DFT results

Formula & System & Method & Remark & Result \\
\hline
host-atom diffusion in bulk Cu & - & RPBE & the same calculation in r2SCAN missed its lab check & VFE of Cu 1.01 eV; Cu self-interstitial formation energy 3.05 eV \\
O_i at the Σ5 (310)[001] STGB in RuAl (CsCl type) & solute coverage 1.18 atoms/nm² & PBEsol & not checked against measurements & segregation energy relative to the equivalent site in bulk RuAl (negative if bound), most stable site -1.73 eV \\